Crystal & Symmetry & Case & Functional & Remark & Calculated energy gap [eV] & lab value \\
\hline
TiHfCAs & P63mc & - & HSE & - & 0.0 & - \\
AuAsO$_{4}$ & I$\bar{4}$ & - & HSEsol & - & 3.8 & - \\
Mg$_{3}$ZnO$_{4}$ & Pmm2 & +1.5% biaxial strain in the (001) plane & LDA & - & 1.8 & - \\
FeNO$_{2}$F$_{6}$ & Cmmm & at 6 GPa & LDA & - & 1.0 & - \\
ZrIr2Fe & P4/mmm & - & HSE & doubtful: the cell isn't fully relaxed & 0.0 & - \\
γ-MoC & - & +1% biaxial strain in the (0001) plane & HSE & - & 0.0 & unstrained MoC (phase not stated): band gap 0 eV (a metal, no gap) \\
TiRuAl$_{2}$ & F$\bar{4}$3m & at 12 GPa & HSE & - & 1.0 & - \\
ZnHgTe$_{2}$ & P3m1 & +3% biaxial strain in the (11-20) plane & MGGAC & - & 0.8 & - \\